Computed values

r2SCAN+rVV10 run on bare r-SnO₂(110) (rutile phase), surface Sn atom (bonded to 5 O, and to O of the adsorbate; 1.5 Å below the adsorbate-free surface's top heavy atom; one of 2 alike) beside reacted hexafluoroacetylacetone (enol) (split into C5HF6O2 (on Sn) and H (on O)), surface concentration Γ = 0.78 nm⁻² (remark: other products may be lower) finished: shortest Sn-O bond distance = 2.04 Å, longest Sn-O bond distance = 2.07 Å, Sn(surface)-O(adsorbate) bond distance = 2.11 Å